DFT results

| compound | space group | functional | bulk modulus [GPa] | experimental value |
|---|---|---|---|---|
| cubic B$_{4}$P$_{3}$N | P$\bar{4}$3m | DFT (PBE) | 186 | - |
| trigonal WTiC | P3m1 | DFT (PBE) | 243 | - |
| rock salt calcium sulfide | Fm$\bar{3}$m | vdW-DF-cx | 61 | bulk modulus 64 GPa |
| orthorhombic TaHf$_{2}$C$_{3}$ | Immm | PET-OMAD-S (machine-learned potential) | 257 | - |